| formula | symmetry | case | method | remark | result |
|---|---|---|---|---|---|
| Zn_4 on clean Ti-terminated TiN(111) | - | lowest-energy geometry found, no chemical reaction with the support | GGA-PBEsol | the same calculation in r2SCAN+rVV10 missed its lab check; a larger cell may hold a lower, longer shape; the slab's magnetism may be an artefact | binding energy per atom relative to isolated adatoms (positive = bound) 0.17 eV; detachment energy of one atom to an isolated adatom 0.32 eV; E_form per atom (vs. bulk metal) -0.46 eV; energy released per atom on forming the adsorbed cluster from free gas-phase atoms (positive if exothermic) 2.05 eV; energy cost of dividing into two surface-bound clusters with 2 and 2 atoms 0.38 eV |
| a-HfO2/a-In3GaZn2O8 interface with a nearby oxygen vacancy | - | 1.2 Å from interface 2 in a-HfO2, coordinated by 3 Hf | TASK | one site in one model; shallow levels aren't counted; the defect moves or rebonds away from this site; a lower structure may be missing | stable defect charge from VBM to CBM of amorphous In3GaZn2O8 2 e |
| elementary step *PtCl2(CO)2 + *SiCl3 → *PtCl(CO)2 + *SiCl4 on the Si-terminated (011) surface of PtSi (b < a < c setting) | - | - | harmonic transition-state theory on RPBE//rev-vdW-DF2 | a pose with a barely broken bond is lower; further bonds break past the saddle | log10 of the forward rate coefficient in s⁻¹ per surface site at 200 °C, for unit coverages of the reactants 4.6; log10 of the forward rate coefficient in s⁻¹ per surface site at 300 °C, for unit coverages of the reactants 5.9; log10 of the forward rate coefficient in s⁻¹ per surface site at 400 °C, for unit coverages of the reactants 6.9 |
| reaction of CH3C(O)OOH with SiHF(SiH3)2 in water to give CH3COOH and SiHF(SiH3)(OSiH3) | - | 1 molar in pure water, molecules treated as undissociated, explicit solvent omitted | r²SCAN-D4/SMD//B3LYP-D4 | checked against only a few measurements | reaction free energy at 25 °C -509.1 kJ/mol |
| a-Ga-Zn-O (cation ratio Ga:Zn = 2:1) | - | Ga atom (bonded to 4 O; 3.64 Å from the defect) at an O vacancy (charge 0; the missing O was bonded to 2 Ga and 2 Zn; nearest metals Ga at 1.4 Å, Ga at 1.6 Å, Zn at 2.1 Å, Zn at 2.6 Å and Ga at 3.4 Å) | LAK on r²SCAN geometries | such values missed their lab check; a learned potential made the glass | ⁷¹Ga quadrupole coupling C_Q (eQV_zz/h) 17.3 MHz |
| rock-salt MgO with 1 Be for Mg in 16 formula units | - | (111) film at -2% biaxial strain, space group Cm, pseudocubic axes a ≤ b ≤ c, single domain at 0 K and fixed strain | LDA | not checked against measurements; r2SCAN+rVV10 misses the rise in permittivity seen in real (Be,Mg)O films | large-signal out-of-plane permittivity over ±1 MV/cm 10.3; out-of-plane induced polarization at 1 MV/cm (stiffer sense) 0.82 μC cm⁻²; stored energy density at an out-of-plane field of 1 MV/cm in the stiffer direction 0.41 J/cm³ |
| Pca21-phase ZrO2 doped with 6.25% Gd and 3.12% Si (cation-site basis) and containing 1.56% compensating O vacancies (O-site basis) | - | fully relaxed (zero stress), one Zr29Gd2SiO63 SQS realization, single ferroelectric domain, Voigt axes 1 ∥ long lattice vector and 3 ∥ P counted from fluorite | r²SCAN | not checked against measurements | piezo coefficient d31 -0.2 pm/V; piezo coefficient d32 -2.7 pm/V; piezo coefficient d15 3.0 pm/V; piezo coefficient d24 15.2 pm/V |
| SiH3OCH(CH3)2 adsorbed on the Si-terminated C54 TiSi2(111) surface | - | - | detailed balance with unit sticking on r²SCAN+rVV10//rev-vdW-DF2 | the same calculation in rev-vdW-DF2 missed its lab check on binding energies | log10 of the desorption rate constant in s⁻¹ at 200 °C 10.1; log10 of the desorption rate constant in s⁻¹ at 300 °C 11.4; log10 of the desorption rate constant in s⁻¹ at 400 °C 12.2 |
| amorphous organosilica (SiCOH) with a quarter of its siloxane linkages replaced by Si-CH2-Si (represented by Si32C16O48H32) | - | one CH4 molecule, saddle point at one simulation cell's bottleneck, Si10C3O7 ring, centered 1.65 Å from the closest atom of the pristine glass, closest contact H···H = 1.86 Å | r²SCAN+rVV10 | the glass is a bond-switching model | harmonic wavenumber ν̃ of the 7th highest guest mode in a rigid glass matrix 1350 cm⁻¹; harmonic wavenumber ν̃ of the 8th highest guest mode in a rigid glass matrix 1330 cm⁻¹; harmonic wavenumber ν̃ of the 9th highest guest mode in a rigid glass matrix 1310 cm⁻¹; harmonic wavenumber ν̃ of the 10th highest guest mode in a rigid glass matrix 500 cm⁻¹; harmonic wavenumber ν̃ of the 11th highest guest mode in a rigid glass matrix 390 cm⁻¹; harmonic wavenumber ν̃ of the 12th highest guest mode in a rigid glass matrix 300 cm⁻¹ |
| amorphous SiO2 surface carrying 4.1 × 10¹⁴ OH/cm² | - | band of the Si-O stretch of OH bonded to Si (mixed with the motion of the slab's own bonds; 2 modes per cell) at the reacting site after the step O-H* + Si(nPr)(OMe)3 → O-Si(nPr)(OMe)2* + MeOH, 1.5 nm² supercell | GGA-PBEsol | not checked against measurements; one small patch, and a learned potential made the glass; the product may have lower forms; less sure, as it couples to atoms that were held; rough, from few k-points | absolute IR intensity A per cell (E ∥ surface, both directions summed) 480 km/mol |
| Al(CH3)2 adsorbed on Al/Sc-terminated Al3Sc(111) | - | - | rev-vdW-DF2 | - | shortest Al_ads–Al_surf distance 2.70 angstrom; minimum adsorbate–surface Al–Sc distance 2.83 angstrom; minimum adsorbate–surface C–Sc distance 2.72 angstrom; longest Al–C bond in the adsorbed species 2.01 angstrom; longest C–H bond in the adsorbed species 1.11 angstrom |
| (001)-(2×1) surface of Si, clean away from the reaction site | - | reaction H* + H* → H2(g) (recombinative desorption) at neighbouring atoms of two dimers in one row (Si-H and Ge-H), surface cell area 2.36 nm² | RPBE//r²SCAN+rVV10 | not checked against measurements; the reference surface relaxed to a lower form | net reaction energy to the desorbed, separated products 0.86 eV; reaction energy to the adsorbed products, before desorption 0.88 eV; E_des of the gaseous product -0.02 eV |
| gas-phase dissociative ionization e⁻ + Si(O)HMe → SiHMe⁺ + O + 2 e⁻ | - | - | B2GP-PLYP-D3(BJ)//ωB97X-D3(BJ) | not checked against measurements | reaction threshold energy from thermochemistry at 0 K 14.68 eV |
| intermediate in the aqueous cleavage of the Si-N bond of Si(OH)2-NH in the ring Si(OH)2NH(SiH2NH) (a cluster model of silicon nitride) by F⁻ | - | 3 further explicit waters, etchant at 1 mol/L, associative path; at this point: adduct | B3LYP-D4/C-PCM | - | Si-N bond distance (bond to the leaving group) 1.897 angstrom; new-bond length d(Si–F) 1.732 angstrom; angle between the newly formed bond and the leaving-group bond 173 degrees |
| elementary step Al(CH3)Br* + * → AlBr* + CH3* on Mo(321) | - | - | harmonic transition-state theory on optB88-vdW//rev-vdW-DF2 | the same calculation in rev-vdW-DF2 missed its lab check on barriers; further bonds break past the saddle | log₁₀ of the forward rate constant k_f (s⁻¹) at 200 °C 12.1; log₁₀ of the forward rate constant k_f (s⁻¹) at 300 °C 12.2; log₁₀ of the forward rate constant k_f (s⁻¹) at 400 °C 12.3; log10 of the site-normalized backward rate constant in s⁻¹ at unit coverages, 300 °C 4.3 |
| one added water molecule (whole or as two hydroxyls) in amorphous In-Zn oxide (In:Zn = 1:2) | - | at a site beside a void where it rests at charge 0 as two hydroxyls, with O bonded to In at 2.12 Å, In at 2.20 Å, and O bonded to Zn at 1.99 Å, In at 2.25 Å, In at 2.33 Å, Fermi level at the conduction band minimum, against water vapour | r²SCAN | a learned potential made the glass; not checked against measurements, and a related check on crystals missed; without dispersion; one site in one model | formation energy of the defect in the 0 charge state -0.63 eV |
| WO(OH) adsorbed on Si-terminated tetragonal WSi2(112) | - | - | optB88-vdW//rev-vdW-DF2 | the same calculation in rev-vdW-DF2 missed its lab check; some starts fell apart, so it may be short-lived | energy of formation from W(s), H2O(g) and H2(g) -1.71 eV |
| S-site-doped 2H-MoS2 (P63/mmc) with an atomic ratio As/(S + As) of 2.08% (7.7×10²⁰ cm⁻³) | - | layered bulk, neutral dopants in a periodic supercell, undoped r2SCAN+rVV10 lattice parameters, without SOC | HSE06 on r²SCAN+rVV10 geometries | not checked against measurements | E_V − E_F 0.403 eV; ε_c − ε_F 1.768 eV |
| InGaZnO4 in a low-density amorphous state at 5.53 g/cm³ | - | O atom (neighbours Zn at 2.00 Å (which has 4 O), Zn at 2.15 Å (3 O), In at 2.15 Å (5 O), In at 2.25 Å (5 O); 2.05 Å from the defect) at an O vacancy holding one H (charge -1; as H on metal; the missing O was bonded to 2 In and 1 Zn; nearest metals In at 2.0 Å, In at 2.1 Å, Zn at 2.7 Å, Zn at 3.5 Å and In at 3.6 Å) | HSE06 ΔSCF on r²SCAN geometries | not checked against measurements; a learned potential made the glass; it may ionize in a larger cell; metals trap two of the electrons, and in HSE06 such forms are almost never as stable as charge +1; without the cell's charged background, about 0.2 eV higher per unit of positive charge | ΔE_B(O 1s) with respect to the pristine-film O average -1.02 eV |
| bare Ru(0001) | - | reaction RuCp2 → C10H9Ru* + H* (by C-H scission; RuCp2 = bis(cyclopentadienyl)ruthenium), 1.01 nm² cell | rev-vdW-DF2//r²SCAN+rVV10 | r2SCAN+rVV10 missed its lab check on barriers; a higher saddle may lie on the way | transition-state level, with the zero of energy at the separated reactants -1.72 eV |
| reaction vtms* → Si(CH3)3* + CH2CH* on Al-terminated θ-CuAl2(001) | - | vtms: vinyltrimethylsilane, SiC5H12 | rev-vdW-DF2 | this method missed its lab check | reaction barrier measured from the adsorbed reactant 1.16 eV; apparent activation energy relative to the gas-phase reactant -0.32 eV |
| palladium silicide | P-62m, #189 | jump of one matrix palladium atom into an adjacent vacant palladium site, 2.85 Å hop from the 3f to the 3g Pd sublattice, along (0.26, 0.39, 0.5) in crystal coordinates | GGA-PBEsol | not checked against measurements; the crystal distorts easily, so it may depend on the cell; may depend on the cell's size; another atom leaves its site on the way | activation barrier for the jump 1.34 eV; saddle-point energy relative to the final state of the forward jump 1.35 eV |
| a parallel bilayer of MoS2 midway between AbA BcB and AbA CaC stacking | - | at -1% biaxial strain, sites lettered from the bottom, anions in capitals | optB86b-vdW | not checked against measurements; sensitive to the choice of valence shells | stacking energy relative to AbA BcB 14.78 meV per unit cell; perpendicular distance between facing atomic planes of neighbouring layers 3.171 angstrom |
| H-decorated O vacancy near the interface of amorphous HfO2 on amorphous InGaZn4O7 | - | at a depth of 1.0 Å in amorphous HfO2 from interface 1 | HSE06 | one site in one model; the defect moves or rebonds away from this site; a lower structure may be missing; the passivant doesn't stay bonded at the defect; includes a wider rearrangement of the stack; its depth differs with its charge; not checked against measurements | defect passivation energy, H2 molecule reference, mid-gap Fermi level of amorphous InGaZn4O7 (negative = energy released) -1.62 eV |
| Pbcn-HfO2 containing 6.25 at.% La (cation basis) and 3.12 at.% F (anion basis) | - | σ = 0, single SQS configuration, Hf30La2O62F2 | HSE06 on r²SCAN+rVV10 geometries | not checked against measurements | highest occupied level relative to that of the polar Pca2_1 phase, aligned at the anions -0.30 eV; CBM relative to the polar Pca21 phase's CBM, anion-aligned 0.16 eV |
| gas-phase ion-pair formation e⁻ + EtCOOH → CH3CH2CO2⁺ (rearranged) + H⁻ + e⁻ | - | parent molecule: propionic acid | PBE0-D3(BJ)//ωB97X-D3(BJ) | not checked against measurements | reaction threshold energy from thermochemistry at 0 K 11.09 eV |
| 2L ZrSe2 with antiparallel AbC-AcB stacking order | - | out-of-plane pressure of 8 GPa, stacking labeled bottom to top, anions in uppercase | HSE06 on r²SCAN+rVV10 geometries | not checked against measurements | valence band maximum at the Γ point with respect to the top-surface vacuum level -6.133 eV; contribution of layer 1 from the bottom to the valence band maximum 56 %; contribution of layer 2 from the bottom to the valence band maximum 44 %; conduction band edge at M with respect to the vacuum level above the slab -4.951 eV; layer-projected weight of the conduction band minimum (CBM) on layer 1 from the bottom 40 %; layer-projected weight of the conduction band minimum (CBM) on layer 2 from the bottom 60 % |
| nickel monoaluminide | Pm-3m, #221 | freestanding [111]-oriented nanowire, 1.07 nm in diameter,, 38 atoms per unit cell, composition Al19Ni19, T = 300 K, transport along the wire axis | RPBE on rescaled r²SCAN geometries | not checked against measurements | Sharvin conductance 10.4 G₀; Sharvin conductance per unit cross section G_Sh/A 0.868 ×10¹⁵ S/m²; specific ballistic conductance (G/A) divided by its bulk value 0.829; conductivity relative to bulk at the same constant relaxation time 0.665 |
| disilicon dinitride oxide | Cmc21, #36 | (v_N–Al_Si) defect complex, charge +1, spin 1/2, about C1 symmetry, nucleus: O with 2 Si at 1.59 to 1.66 Å, 1.59 Å from the atom with the most spin | r²SCAN on HSE06 geometries | this charge is never the stable one; not fully relaxed; in a test radical the isotropic part was over 25% off the all-electron value | Fermi contact hyperfine coupling a_iso of ¹⁷O -29.6 MHz; axial component of the ¹⁷O hyperfine tensor, (A∥ − A_iso)/2 -7.28 MHz |
| Heusler YAu2In | Fm-3m, #225 | r2SCAN lattice parameters and atomic positions | HSE06 + Boltzmann transport with a constant mean free path | the same calculation in r2SCAN missed its lab check; the mean Hall coefficient's sign depends on the scattering that is assumed | ordinary low-field Hall coefficient R_H at 295 K (negative for electrons) 1.37 ×10⁻¹⁰ m³/C |
| dihafnium silicide | I4/mcm, #140 | Si_i | RPBE + transition-state theory with r²SCAN vibrations | the same calculation in r2SCAN missed its lab check on diffusion in compounds | base-10 logarithm of the c-axis defect diffusivity in cm²/s at 300 °C -6.6 |
| gas-phase reaction BiCl2(NEt2) → BiCl2 + NEt2 | - | - | PBE0-D3(BJ) | not checked against measurements | bond-breaking enthalpy at 298 K 178.0 kJ/mol; reaction entropy ΔS_r (298 K, 1 bar) 189 J/(mol K) |